Calculated properties

tetragonal Sr2RuNbO6 (space group I4/m) / PBEsol+D3(BJ)-ATM / enthalpy of formation -2.6 eV atom⁻¹
MgGeAs2 (space group P3m1) / PBEsol+D3 / enthalpy of formation -0.1 eV atom⁻¹
rhombohedral HgSnS2 (space group R3m) / rev-vdW-DF2 / enthalpy of formation -0.2 eV atom⁻¹
tetragonal ordered ZnSe0.5Te0.5 (space group P-4m2) / DFT (PBE) / enthalpy of formation -0.6 eV atom⁻¹